DFT results

crystal	symmetry	theory	total spin magnetic moment with spin-orbit coupling [μB per formula unit]
Ag$_{4}$FrCl$_{7}$	Immm, no. 71	r2SCAN+rVV10	0.87
Ir$_{3}$Ca$_{3}$Si$_{8}$	F-43m, no. 216	DFT-r2SCAN	0.45